r2SCAN with HSE06 band edges predicts that a vanadium substitutional on Ti in tetragonal lead titanate (remark: this method missed its lab check on levels) has a zero-phonon line (ZPL) for electron capture at q = +1 of 1.61 eV, a relaxation energy for electron capture in charge state +1 of 0.61 eV and a classical activation energy for non-radiative electron capture by a centre of charge +1 of 0.41 eV. DFT-HSE06 gives a Br substitutional on O in HZO (HfZrO4) (P21) (ordered alloy, lattice site 2a, coordination shell Zr ×2, Hf ×1, O ×1 at avg. 2.21 Å) (remark: the carriers may be the host's own; this method missed its lab check on levels) a ZPL for capture of a valence-band hole (initial charge state 0) of 5.00 eV, an E_rel (h⁺ capture at q = 0) of 0.76 eV, an avg. phonon energy (h⁺ capture at q = 0) of 70 meV, a lower-bound estimate of the Huang–Rhys parameter S for hole trapping in charge state 0 of 10.9, a classical nonradiative hole-trapping barrier (defect charge 0 before capture) of 5.93 eV and a PL peak position for radiative hole capture by the 0 charge state of 4.24 eV. DD-RSH-CAM gives a Li substitutional on Sr in orthorhombic strontium bismuth tantalate (Cmc21) (remark: a charge may not be stable; this method missed its lab check on levels) a zero-phonon line (ZPL) for electron capture at q = 0 of 3.33 eV, a relaxation energy for electron capture in charge state 0 of 1.46 eV, a mean phonon energy ħω for electron capture at q = 0 of 54 meV, a lower bound on the Huang–Rhys factor S for electron capture in charge state 0 of 26.8, a classical activation energy for non-radiative electron capture by a centre of charge 0 of 0.60 eV and a luminescence band maximum for radiative capture of an electron by the defect with charge 0 of 1.87 eV. r2SCAN with HSE06 band edges + a polaron self-interaction correction predicts that an Er substitutional on Si in silicon carbodiimide nitride (Si2CN4) (Aea2) (remark: this method missed its lab check on levels) has a zero-phonon line (ZPL) for electron capture at q = 0 of 4.35 eV, a relaxation energy for electron capture in charge state 0 of 0.65 eV, a mean phonon energy ħω for electron capture at q = 0 of 85 meV, a lower bound on the Huang–Rhys factor S for electron capture in charge state 0 of 7.7, a classical activation energy for non-radiative electron capture by a centre of charge 0 of 5.28 eV and a PL FWHM (300 K, electron capture, initial charge 0) of 0.57 eV. DFT-HSE06 gives an Ag substitutional on Al in InAlP2 (P-4m2) a zero-phonon line (ZPL) for electron capture at q = -1 of 1.28 eV, a relaxation energy for electron capture in charge state -1 of 0.14 eV, a mean phonon energy ħω for electron capture at q = -1 of 31 meV, a lower bound on the Huang–Rhys factor S for electron capture in charge state -1 of 4.5, a classical activation energy for non-radiative electron capture by a centre of charge -1 of 2.33 eV and a luminescence band maximum for radiative capture of an electron by the defect with charge -1 of 1.14 eV. r2SCAN with HSE06 band edges + a polaron self-interaction correction predicts that Er on Al's site in GaAl7N8 (Cm) (an ordered alloy, on the 2a site with 4 N neighbours at a mean 1.90 Å) has a zero-phonon line (ZPL) for electron capture at q = +1 of 4.81 eV, a relaxation energy for electron capture in charge state +1 of 0.59 eV, a mean phonon energy ħω for electron capture at q = +1 of 69 meV, a lower bound on the Huang–Rhys factor S for electron capture in charge state +1 of 8.4, a classical activation energy for non-radiative electron capture by a centre of charge +1 of 7.63 eV and a PL FWHM (300 K, electron capture, initial charge +1) of 0.51 eV. DFT-HSE06 predicts that an Ag substitutional on Mo in 2H-molybdenum disulfide (P63/mmc) has a zero-phonon line (ZPL) for electron capture at q = 0 of 0.82 eV and a luminescence band maximum for radiative capture of an electron by the defect with charge 0 of 0.80 eV. DD-RSH-CAM gives Sn on As's site in zinc-blende GaAs (F-43m) (remark: a charge may not be stable; this method missed its lab check on levels) a zero-phonon line (ZPL) for electron capture at q = 0 of 1.18 eV, a relaxation energy for electron capture in charge state 0 of 0.25 eV, a mean phonon energy ħω for electron capture at q = 0 of 27 meV, a lower bound on the Huang–Rhys factor S for electron capture in charge state 0 of 9.2, a classical activation energy for non-radiative electron capture by a centre of charge 0 of 0.86 eV and a luminescence band maximum for radiative capture of an electron by the defect with charge 0 of 0.93 eV. DD-RSH-CAM gives a Cu substitutional on Bi in rhombohedral bismuth selenide (R-3m) (remark: this method missed its lab check on levels) a zero-phonon line (ZPL) for electron capture at q = -1 of 0.33 eV, a relaxation energy for electron capture in charge state -1 of 0.62 eV, a mean phonon energy ħω for electron capture at q = -1 of 10 meV, a lower bound on the Huang–Rhys factor S for electron capture in charge state -1 of 64.2 and a classical activation energy for non-radiative electron capture by a centre of charge -1 of 0.03 eV. r2SCAN with HSE06 band edges gives an Ag substitutional on Nb in ferroelectric lithium niobate (R3c) a ZPL for capture of a valence-band hole (initial charge state -3) of 2.59 eV, an E_rel (h⁺ capture at q = -3) of 0.75 eV, an avg. phonon energy (h⁺ capture at q = -3) of 75 meV, a lower-bound estimate of the Huang–Rhys parameter S for hole trapping in charge state -3 of 9.9, a classical nonradiative hole-trapping barrier (defect charge -3 before capture) of 1.13 eV and a free-to-bound emission linewidth at 300 K (hole capture in charge state -3) of 0.59 eV. r2SCAN with HSE06 band edges gives an In substitutional on Ta in ferroelectric lithium tantalate (R3c) a zero-phonon line (ZPL) for electron capture at q = +2 of 3.86 eV, a relaxation energy for electron capture in charge state +2 of 3.16 eV, a mean phonon energy ħω for electron capture at q = +2 of 47 meV, a lower bound on the Huang–Rhys factor S for electron capture in charge state +2 of 66.8 and a classical activation energy for non-radiative electron capture by a centre of charge +2 of 0.04 eV. r2SCAN+rVV10 with HSE06 band edges + a polaron self-interaction correction gives a Be substitutional on Ge in cristobalite-like germanium diselenide (I-42d) (remark: a charge may not be stable) a zero-phonon line (ZPL) for electron capture at q = -1 of 1.23 eV, a relaxation energy for electron capture in charge state -1 of 0.60 eV, a mean phonon energy ħω for electron capture at q = -1 of 26 meV, a lower bound on the Huang–Rhys factor S for electron capture in charge state -1 of 23.3, a classical activation energy for non-radiative electron capture by a centre of charge -1 of 0.17 eV and a PL FWHM (300 K, electron capture, initial charge -1) of 0.43 eV. r2SCAN+rVV10 with HSE06 band edges gives Cr on Ge's site in Ge4Se3S (P-1) (an ordered alloy, on the 2i site with 1 S + 2 Se neighbours at a mean 2.53 Å) (remark: this method missed its lab check on levels) a ZPL for capture of a valence-band hole (initial charge state -1) of 1.14 eV, an E_rel (h⁺ capture at q = -1) of 0.22 eV, an avg. phonon energy (h⁺ capture at q = -1) of 19 meV, a lower-bound estimate of the Huang–Rhys parameter S for hole trapping in charge state -1 of 11.9, a classical nonradiative hole-trapping barrier (defect charge -1 before capture) of 0.96 eV and a free-to-bound emission linewidth at 300 K (hole capture in charge state -1) of 0.26 eV. r2SCAN with HSE06 band edges gives a W substitutional on La in cubic lanthanum oxide (24d Wyckoff site with 6 oxygen neighbors, average site–O distance 2.45 Å) a ZPL for capture of a valence-band hole (initial charge state +2) of 3.19 eV, an E_rel (h⁺ capture at q = +2) of 1.04 eV, an avg. phonon energy (h⁺ capture at q = +2) of 68 meV, a lower-bound estimate of the Huang–Rhys parameter S for hole trapping in charge state +2 of 15.2, a classical nonradiative hole-trapping barrier (defect charge +2 before capture) of 1.11 eV and a free-to-bound emission linewidth at 300 K (hole capture in charge state +2) of 0.67 eV. r2SCAN with HSE06 band edges predicts that an Ag interstitial in zircon-type ZrSiO4 (remark: a lower state may be missing; the carriers may be the host's own) has a zero-phonon line (ZPL) for electron capture at q = +2 of 4.99 eV, a relaxation energy for electron capture in charge state +2 of 1.11 eV, a mean phonon energy ħω for electron capture at q = +2 of 74 meV, a classical activation energy for non-radiative electron capture by a centre of charge +2 of 3.39 eV and a PL FWHM (300 K, electron capture, initial charge +2) of 0.71 eV. DD-RSH-CAM gives an Au substitutional on Mg in MgZn3Se4 (P-43m) (ordered alloy) (remark: this method missed its lab check on levels) a zero-phonon line (ZPL) for electron capture at q = 0 of 2.20 eV, a relaxation energy for electron capture in charge state 0 of 0.31 eV, a mean phonon energy ħω for electron capture at q = 0 of 21 meV, a lower bound on the Huang–Rhys factor S for electron capture in charge state 0 of 14.5, a classical activation energy for non-radiative electron capture by a centre of charge 0 of 2.91 eV and a luminescence band maximum for radiative capture of an electron by the defect with charge 0 of 1.89 eV. DD-RSH-CAM gives a Nb substitutional on Pb in PZT 50/50 (Pb2ZrTiO6) (R3m) (substitutional site 3a, coordination number 9 with O ligands, mean bond length at the site 2.77 Å) (remark: a lower state may be missing) a ZPL for capture of a valence-band hole (initial charge state +2) of 2.56 eV, an E_rel (h⁺ capture at q = +2) of 1.17 eV, an avg. phonon energy (h⁺ capture at q = +2) of 68 meV, a classical nonradiative hole-trapping barrier (defect charge +2 before capture) of 0.41 eV, a PL peak position for radiative hole capture by the +2 charge state of 1.39 eV and a free-to-bound emission linewidth at 300 K (hole capture in charge state +2) of 0.71 eV. DD-RSH-CAM predicts that a Pt interstitial in wurtzite beryllium oxide (remark: a lower state may be missing; this method missed its lab check on levels) has a zero-phonon line (ZPL) for electron capture at q = +1 of 6.68 eV, a relaxation energy for electron capture in charge state +1 of 1.25 eV, a mean phonon energy ħω for electron capture at q = +1 of 104 meV, a lower bound on the Huang–Rhys factor S for electron capture in charge state +1 of 12.0, a classical activation energy for non-radiative electron capture by a centre of charge +1 of 5.92 eV and a luminescence band maximum for radiative capture of an electron by the defect with charge +1 of 5.44 eV. DFT-HSE06 predicts that a Cu substitutional on In in InAl3P4 (P-43m) (ordered alloy) (remark: this method missed its lab check on levels) has a ZPL for capture of a valence-band hole (initial charge state -2) of 1.21 eV, an E_rel (h⁺ capture at q = -2) of 0.20 eV, an avg. phonon energy (h⁺ capture at q = -2) of 35 meV, a lower-bound estimate of the Huang–Rhys parameter S for hole trapping in charge state -2 of 5.7, a classical nonradiative hole-trapping barrier (defect charge -2 before capture) of 1.29 eV and a PL peak position for radiative hole capture by the -2 charge state of 1.02 eV. DFT-HSE06 predicts that a Fe substitutional on Al in Al8SbAs7 (F-43m) (ordered-alloy host, Wyckoff position 16e, coordinated by 3 As and 1 Sb (mean bond length 2.49 Å)) (remark: this method missed its lab check on levels) has a zero-phonon line (ZPL) for electron capture at q = 0 of 0.88 eV, a relaxation energy for electron capture in charge state 0 of 0.10 eV, a luminescence band maximum for radiative capture of an electron by the defect with charge 0 of 0.79 eV and a PL FWHM (300 K, electron capture, initial charge 0) of 0.17 eV. DFT-HSE06 gives a Li substitutional on B in cubic boron arsenide a zero-phonon line (ZPL) for electron capture at q = -1 of 0.98 eV, a relaxation energy for electron capture in charge state -1 of 0.18 eV, a mean phonon energy ħω for electron capture at q = -1 of 65 meV, a lower bound on the Huang–Rhys factor S for electron capture in charge state -1 of 2.8, a classical activation energy for non-radiative electron capture by a centre of charge -1 of 0.87 eV and a luminescence band maximum for radiative capture of an electron by the defect with charge -1 of 0.80 eV. r2SCAN with HSE06 band edges gives a Pb substitutional on Zn in MgZnO2 (Pmc21) (ordered alloy) a ZPL for capture of a valence-band hole (initial charge state 0) of 2.06 eV, an E_rel (h⁺ capture at q = 0) of 0.70 eV, an avg. phonon energy (h⁺ capture at q = 0) of 53 meV, a lower-bound estimate of the Huang–Rhys parameter S for hole trapping in charge state 0 of 13.2, a classical nonradiative hole-trapping barrier (defect charge 0 before capture) of 0.65 eV and a free-to-bound emission linewidth at 300 K (hole capture in charge state 0) of 0.52 eV. DFT-HSE06 predicts that a Ti interstitial in MgZnSe2 (P-4m2) (ordered alloy) (remark: a lower state may be missing; this method missed its lab check on levels) has a ZPL for capture of a valence-band hole (initial charge state +1) of 1.89 eV, an E_rel (h⁺ capture at q = +1) of 0.31 eV, an avg. phonon energy (h⁺ capture at q = +1) of 29 meV, a lower-bound estimate of the Huang–Rhys parameter S for hole trapping in charge state +1 of 10.8, a classical nonradiative hole-trapping barrier (defect charge +1 before capture) of 1.97 eV and a PL peak position for radiative hole capture by the +1 charge state of 1.57 eV. DFT-HSE06 gives Ir on Al's site in ScAl7N8 (Cm) (an ordered alloy, on the 2a site with 4 N neighbours at a mean 1.91 Å) a zero-phonon line (ZPL) for electron capture at q = +1 of 2.97 eV, a relaxation energy for electron capture in charge state +1 of 0.77 eV, a mean phonon energy ħω for electron capture at q = +1 of 77 meV, a lower bound on the Huang–Rhys factor S for electron capture in charge state +1 of 9.9, a classical activation energy for non-radiative electron capture by a centre of charge +1 of 1.57 eV and a luminescence band maximum for radiative capture of an electron by the defect with charge +1 of 2.20 eV.